Simulation summary

PBEsol predicts that the (110) surface of CeSiO4 (I41/amd) (4.9 Å film) has an ionization potential (IP) of 7.32 eV.